## vacuum-separated Hf$_{0.5}$Zr$_{0.5}$O$_{2}$ ($\bar{1}$11) slab containing 6 cation layers and constructed from the monoclinic structure (space group P21/c), Hf and Zr in alternate planes, with 2 H2O taken up on each face, doped with 1 La for Hf and 1 interstitial H per 44 Å² cell, dopants in the middle layers
LDA on r2SCAN+rVV10 geometries results
remark: not checked against measurements
E$_{sol}$ (from H$_{2}$O and hexagonal La$_{2}$O$_{3}$, releasing m-HfO$_{2}$): 0.482 eV per La

## a free-standing (101) film of 6 cation layers cut from tetragonal (P42/nmc) ZrO2, indexed on a 3.6 × 3.6 × 5.2 Å cell, with 2 H2O taken up on each face, doped with 1 La for Zr and 1 interstitial H per 45 Å² cell, dopants in the second cation layer
LDA on r2SCAN+rVV10 geometries results
remark: not checked against measurements
E$_{sol}$ (from H$_{2}$O and hexagonal La$_{2}$O$_{3}$, releasing m-ZrO$_{2}$): -0.673 eV per La